the surface reaction CH2C(C)CCCH_ads → CH2C(C)C_ads + CHC_ads over Ru(10-15) was studied in harmonic transition-state theory on r2SCAN+rVV10//rev-vdW-DF2 (remark: the same calculation in rev-vdW-DF2 missed its lab check on barriers), where its log10 of the rate constant of the forward reaction in s⁻¹ at 200 °C equals 1.9, its log10 of the rate constant of the forward reaction in s⁻¹ at 300 °C equals 3.8, its log10 of the rate constant of the forward reaction in s⁻¹ at 400 °C equals 5.2 and its 300 °C reverse rate constant per site at unit coverages, log10(k/s⁻¹) equals -3.0. SiH2* → SiH* + H* on Mo(110) was studied in harmonic transition-state theory on rev-vdW-DF2 (remark: this method missed its lab check on barriers), where its log10 of the rate constant of the forward reaction in s⁻¹ at 200 °C equals 11.5, its log10 of the rate constant of the forward reaction in s⁻¹ at 300 °C equals 11.7, its log10 of the rate constant of the forward reaction in s⁻¹ at 400 °C equals 11.9 and its 300 °C reverse rate constant per site at unit coverages, log10(k/s⁻¹) equals 8.6. Within harmonic transition-state theory on rev-vdW-DF2, the elementary step Ti(NH)Cl4* → TiCl4* + NH* on TiN(100) with mixed N/Ti termination (remark: this method missed its lab check on barriers; the barrier may be too low, as DFT didn't follow the whole path) is found to have a log10 of the rate constant of the forward reaction in s⁻¹ at 200 °C of -8.4, a log10 of the rate constant of the forward reaction in s⁻¹ at 300 °C of -4.7, a log10 of the rate constant of the forward reaction in s⁻¹ at 400 °C of -2.2 and a 300 °C reverse rate constant per site at unit coverages, log10(k/s⁻¹) of -2.0. dissociation of adsorbed OSiO into adsorbed SiO and an adsorbed O atom on Al-terminated γ-TiAl(110) was studied in harmonic transition-state theory on rev-vdW-DF2 (remark: this method missed its lab check on barriers), where its log10 of the rate constant of the forward reaction in s⁻¹ at 200 °C equals 9.4, its log10 of the rate constant of the forward reaction in s⁻¹ at 300 °C equals 10.0, its log10 of the rate constant of the forward reaction in s⁻¹ at 400 °C equals 10.4 and its 300 °C reverse rate constant per site at unit coverages, log10(k/s⁻¹) equals 6.1. Within harmonic transition-state theory on r2SCAN+rVV10//rev-vdW-DF2, the loss of one H atom from adsorbed HN(CH3)2 to the Ni/Si-terminated NiSi(111) surface, leaving N(CH3)2* and H* (remark: the same calculation in rev-vdW-DF2 missed its lab check on barriers) is found to have a log10 of the rate constant of the forward reaction in s⁻¹ at 200 °C of 5.5, a log10 of the rate constant of the forward reaction in s⁻¹ at 300 °C of 6.9, a log10 of the rate constant of the forward reaction in s⁻¹ at 400 °C of 7.8, a 300 °C reverse rate constant per site at unit coverages, log10(k/s⁻¹) of 1.8 and a log10 of the probability of reaction per surface impingement from the gas at 300 °C of 0.0. F atom transfer from adsorbed SiF3N(CH3)2 to the Si-terminated (112) surface of tetragonal MoSi2, leaving SiF2N(CH3)2* was studied in harmonic transition-state theory on optB88-vdW//rev-vdW-DF2 (remark: the same calculation in rev-vdW-DF2 missed its lab check on barriers), where its log10 of the rate constant of the forward reaction in s⁻¹ at 200 °C equals 6.3, its log10 of the rate constant of the forward reaction in s⁻¹ at 300 °C equals 7.2, its log10 of the rate constant of the forward reaction in s⁻¹ at 400 °C equals 7.8, its 300 °C reverse rate constant per site at unit coverages, log10(k/s⁻¹) equals -1.1 and its log10 of the probability of reaction per surface impingement from the gas at 300 °C equals -3.5. Within harmonic transition-state theory on r2SCAN+rVV10//rev-vdW-DF2, SiBr2N(CH3)2* dissociation to N(CH3)2* and SiBr2* on the silicon-terminated (021) surface of C49-phase TiSi2 (a < c < b setting) (remark: the same calculation in rev-vdW-DF2 missed its lab check on barriers) is found to have a log10 of the rate constant of the forward reaction in s⁻¹ at 200 °C of 9.6, a log10 of the rate constant of the forward reaction in s⁻¹ at 300 °C of 10.2, a log10 of the rate constant of the forward reaction in s⁻¹ at 400 °C of 10.7 and a 300 °C reverse rate constant per site at unit coverages, log10(k/s⁻¹) of 5.7. Within harmonic transition-state theory on optB88-vdW//rev-vdW-DF2, NH3(ads) → NH2(ads) + H(ads) on Al-terminated Al3Ta(110) (remark: the same calculation in rev-vdW-DF2 missed its lab check on barriers) is found to have a log10 of the rate constant of the forward reaction in s⁻¹ at 200 °C of 1.7, a log10 of the rate constant of the forward reaction in s⁻¹ at 300 °C of 3.5, a log10 of the rate constant of the forward reaction in s⁻¹ at 400 °C of 4.8 and a log10 of the probability of reaction per surface impingement from the gas at 300 °C of -4.5. the reaction SiHCl3* → SiCl3* + H* on Co(0001) was studied in harmonic transition-state theory on r2SCAN+rVV10//rev-vdW-DF2 (remark: the same calculation in rev-vdW-DF2 missed its lab check on barriers; the path may rise further; it probably has a faster way to split; only an estimate, as no saddle converged; further bonds break past the saddle), where its log10 of the rate constant of the forward reaction in s⁻¹ at 200 °C equals 7.8, its log10 of the rate constant of the forward reaction in s⁻¹ at 300 °C equals 8.4, its log10 of the rate constant of the forward reaction in s⁻¹ at 400 °C equals 8.9, its 300 °C reverse rate constant per site at unit coverages, log10(k/s⁻¹) equals -5.5 and its log10 of the probability of reaction per surface impingement from the gas at 300 °C equals -3.2. Within harmonic transition-state theory on rev-vdW-DF2, Ir(CH2CHCH2)2(CH2CHCH)(ads) → Ir(CH2CHCH2)2(ads) + CH2CHCH(ads) on IrSi(011) with Si termination, axes b < a < c (remark: this method missed its lab check on barriers) is found to have a log10 of the rate constant of the forward reaction in s⁻¹ at 200 °C of 2.9, a log10 of the rate constant of the forward reaction in s⁻¹ at 300 °C of 4.4, a log10 of the rate constant of the forward reaction in s⁻¹ at 400 °C of 5.4 and a 300 °C reverse rate constant per site at unit coverages, log10(k/s⁻¹) of -0.3. Within harmonic transition-state theory on RPBE//rev-vdW-DF2, the reaction CCCC* → 2 C2* on Ni-terminated δ-Ni2Si(100) (axes b < a < c) is found to have a log10 of the rate constant of the forward reaction in s⁻¹ at 200 °C of -2.4, a log10 of the rate constant of the forward reaction in s⁻¹ at 300 °C of 0.1, a log10 of the rate constant of the forward reaction in s⁻¹ at 400 °C of 1.9 and a 300 °C reverse rate constant per site at unit coverages, log10(k/s⁻¹) of -1.4. the reaction star-C4* → CCC* + C* on Co/Si-terminated CoSi(100) (star-C4: three bare carbon atoms around a fourth) was studied in harmonic transition-state theory on rev-vdW-DF2 (remark: this method missed its lab check on barriers), where its log10 of the rate constant of the forward reaction in s⁻¹ at 200 °C equals -1.9, its log10 of the rate constant of the forward reaction in s⁻¹ at 300 °C equals 0.8 and its log10 of the rate constant of the forward reaction in s⁻¹ at 400 °C equals 2.7.